First-principles data

When the 119Sn Mössbauer spectrum of Sr2MgSn2 (C2/m, monoclinic) is calculated with r2SCAN meta-GGA, the average Mössbauer isomer shift (IS) referenced to CaSnO3 or SnO2 is 1.90 mm/s.
When CuGeAsSe (R3m, rhombohedral) is calculated with r2SCAN meta-GGA, the stiffness matrix element C11 is 111 GPa, the stiffness matrix element C12 is 55.0 GPa, the stiffness matrix element C13 is 40.3 GPa, the stiffness matrix element C33 is 142 GPa, the stiffness matrix element C44 is 31.8 GPa and the stiffness matrix element C14 is -8.2 GPa.
We ran r2SCAN+U shifted to the HSE06 gap on AgMo2O2(PO4)(P2O7) (P21/c, monoclinic) and found that its long-wavelength limit of the optical refractive index n_∞ is 1.88, its electronic part of the relative permittivity (ε_el) is 3.53, its index of refraction at 589 nm is 1.93, its static electronic birefringence is 0.100, its birefringence Δn at 589 nm is 0.115 and its Abbe number is 19.
When Zr3PdPt2Zn2Al (Amm2) is calculated with r2SCAN meta-GGA, the formation enthalpy is -0.90 eV per atom.
We ran r2SCAN+rVV10 on C3H8AgN5O2 (P21, monoclinic) and found that its DOS effective mass m_d* of the conduction band is 12 m_e, its 300 K effective density of conduction-band states N_C is 1.1e+21 cm⁻³, its energy separation to the next conduction band is 0.00 eV, its hole effective mass m_h* is 4.5 m_e, its hole DOS mass m_dh is 3.5 m_e and its hole effective density of states (Nv) at 300 K is 1.7e+20 cm⁻³.
We ran r2SCAN+rVV10 on C9H7AgN2 (P21, monoclinic) and found that its modulus of rigidity is 6.0 GPa, its elastic modulus is 15.6 GPa, its Poisson's ratio ν is 0.29, its ρ_calc is 2.12 g/cm³, its bulk modulus is 9.0 GPa and its universal anisotropy is 9.1.
We ran r2SCAN+U on LaFeGe2O7 (P21/c, monoclinic) and found that its B/G ratio is 2.49, its compressional wave velocity is 6.28 km s⁻¹, its shear-wave speed c_s is 3.21 km s⁻¹, its mean acoustic wave velocity is 3.60 km s⁻¹, its characteristic Debye temperature Θ is 456 K and its minimum lattice contribution to the thermal conductivity is 1.3 W m⁻¹ K⁻¹.
When C14H12F2O8Zn (C2/c) is calculated with r2SCAN+rVV10, the 3d-projected electron count per Zn site in the occupied bands is 9.9, the zinc 3d band centre (filled states only, valence band top at zero) is -4.99 eV, the 1s-projected electron count per H site in the occupied bands is 0.5, the hydrogen 1s band centre (filled states only, valence band top at zero) is -6.88 eV, the 2p-projected electron count per C site in the occupied bands is 2.6 and the carbon 2p band centre (filled states only, valence band top at zero) is -5.22 eV.